At the transition-state theory on optB88-vdW//r2SCAN+rVV10 level, MoCl5 adsorbed on a full inhibitor layer of CF3C2H4SH (bound by CF3C2H4SH + OH* → C3H4SF3* + H2O; 2.7 per nm²), less one molecule per cell, on amorphous Al2O3 with 7.2 OH per nm² (1.11 nm² cell, gas at 10 Pa) (remark: not checked against measurements; one patch of a glass that a learned potential made; the slab has a lower form; with estimated vibrations) shows a log10 of the equilibrium fractional coverage by the intact molecule, ignoring reactions (400 °C) of -0.8. At the LAK on r2SCAN geometries level, an O atom (bonded to 1 In, 1 Ga and 1 Zn at 1.83 to 2.07 Å) in underdense amorphous InGaZnO4 of density 5.24 g/cm³ (pristine, quenched model 5) (remark: such values missed their lab check; a learned potential made the glass) shows a quadrupole coupling C_Q of ¹⁷O of 4.61 MHz. At the DD-PBE0 on HSE06 geometries level, B on Si's site next to interstitial Mn in diamond cubic Si (Fd-3m) (charge 0, spin 2, about Cs symmetry, nucleus: Si with 4 Si at 2.35 to 2.47 Å and 1 Mn at 2.41 Å, 2.41 Å from the atom with the most spin) shows a net spin on the atom (in its Voronoi cell) of 0.078 electrons. According to RPBE//rev-vdW-DF2, the reaction Rh(C2H5)F2* → RhF2* + C2H5* on Al/Rh-terminated RhAl(110) has an activation barrier from the adsorbed reactant of 1.45 eV. According to PBEsol on r2SCAN+rVV10 geometries, a polar o-phase (Pca21) ZrO2 (100) film with 6 layers of metal ions and vacuum on both sides (polar axis along c, 1 O per surface replaced by 2 F each, per 26 Å² cell) (remark: not checked against measurements) has a surface energy (mean of both faces, relative to the crystal and free HF and H2O at 0 K) of -0.05 J/m2, an energy relative to the bulk monoclinic (P21/c) phase and free HF and H2O at 0 K of 39.6 meV per cation, an energy of the crystal that it was cut from relative to the bulk monoclinic (P21/c) phase of 52.3 meV per cation, an energy change from the bare film (per O replaced by 2 F, taking up HF and giving off H2O, negative if favorable) of -2.416 eV and a magnitude of the difference between its faces' vacuum levels of 0.00 eV. According to transition-state theory on HSE06-D3(BJ)//r2SCAN+rVV10, the reaction O-H* + Hf(NMe2)4 → O-Hf(NMe2)3* + HNMe2 (Hf(NMe2)4 = tetrakis(dimethylamido)hafnium) at a full inhibitor layer of HCOOH (bound by HCOOH + OH* → CHO2* + H2O; 4.1 per nm²), less one molecule per cell, on amorphous SiO2 film surface with an areal OH density of 4.1/nm² (supercell area 1.45 nm², p_gas = 10 Pa) (remark: not checked against measurements; from a constrained structure, not a true saddle; one patch of a glass that a learned potential made; the slab has a lower form; with estimated vibrations) has a Arrhenius activation energy of the reaction from the adsorbed state (250 °C) of 0.15 eV, a log10 of the rate constant of the reaction from the adsorbed state in s⁻¹ (250 °C) of 11.7, a log10 of the reverse rate constant in s⁻¹ (250 °C) of 2.8 and a log10 of the reaction probability per collision (250 °C) of -2.2. At the PBEsol on r2SCAN+rVV10 geometries level, a free-standing HfO2 slab (parent phase: monoclinic P21/c, orientation: (111), cation layers: 3) (H2O uptake: 4 per 49 Å² per face) (remark: not checked against measurements; sensitive to the arrangement of H) shows a magnitude of the difference between its faces' vacuum levels of 0.00 eV. At the PBE0-D3(BJ)/SMD//B3LYP-D4 level, the aqueous cleavage of the Ge-Ge bond of GeH(GeH3)(SiH3)-GeH3 (a cluster model of SiGe) by HF2⁻ (3 further explicit waters, etchant at 1 mol/L, direct path with no adduct) (remark: this method missed its lab check; ωB97M-V's barriers for Ge and SiGe are far above those from measured etch rates) shows a Gibbs energy barrier at 25 °C (largest rise from the reactants or any minimum reached first) of 162.1 kJ/mol and a log10 of the Eyring rate per bond in s⁻¹ (25 °C, 1 mol/L of etchant) of -15.6. At the harmonic transition-state theory on RPBE//rev-vdW-DF2 level, CH3CH2CH3_ads → CH3CHCH3_ads + H_ads on silicon-terminated TiSi2(111) with the C54 structure shows a log10 of the backward rate constant in s⁻¹ (300 °C, per site at unit coverages) of 1.7 and a log10 of the reaction probability per collision from the gas (300 °C) of -20.2. At the r2SCAN+rVV10 level, initially unpassivated aluminum (110) surface with oxygen adsorbed to an areal density of 8.9 atoms/nm² (surface unit cell of 0.90 nm²) (remark: a rebuilt layer, which a real surface needn't reach) shows a mean Bader charge before the modification (surface Al bonded to 1 O of the added atoms) of -0.03 e, a mean Bader charge after the modification (surface Al bonded to 1 O of the added atoms) of 0.66 e, a mean length of the intact back bonds to Al before the modification (surface Al bonded to 1 O of the added atoms) of 2.802 Å and a mean length of the intact back bonds to Al after the modification (surface Al bonded to 1 O of the added atoms) of 2.854 Å. According to scalar-relativistic ωB97M-V, an isolated pair of neutral C and K atoms (lowest electronic state found, relative to the separate atoms) (remark: not checked against measurements) has an interaction energy (0.8 Å apart) of 73.05 eV, an interaction energy (0.9 Å apart) of 43.49 eV, an interaction energy (1 Å apart) of 26.38 eV, an interaction energy (1.1 Å apart) of 16.49 eV, an interaction energy (1.2 Å apart) of 10.71 eV and an interaction energy (1.3 Å apart) of 7.211 eV. According to optB88-vdW//rev-vdW-DF2, the reaction CHNH2* → CHNH* + H* on W(110) (remark: the same calculation in rev-vdW-DF2 missed its lab check) has an activation barrier from the adsorbed reactant of 0.77 eV.